Computed values

| Formula | Symmetry | Case | Functional | Result |
|---|---|---|---|---|
| NbSSe | P-6m2 | Ta-on-Nb substitution (TaNb) (next to 6 S), 1 in 8 | GFN1-xTB (tight binding) | electronic density of states near the Fermi level (within about 0.4 eV) 1.000 states/eV per atom |
| Hf3Si2 | P4/mbm | neutral Hf vacancy (VHf) (6-fold site), 30-atom cell | PBEsol | electronic density of states near the Fermi level (within about 0.4 eV) 0.651 states/eV per atom |
| IrRuRh3NiAl6 | Fmmm | - | PBE | electronic density of states near the Fermi level (within about 0.4 eV) 0.295 states/eV per atom; Ru2Rh3NiAl6–Ir2Rh3NiAl6 mixing energy (Pmmm endmembers as reference) -13.90 meV atom⁻¹ |
| TiNbB2 | Amm2 | Ta-on-Ti substitution (TaTi), 1 in 7 | r2SCAN+D3(BJ) | electronic density of states near the Fermi level (within about 0.4 eV) 0.344 states/eV per atom |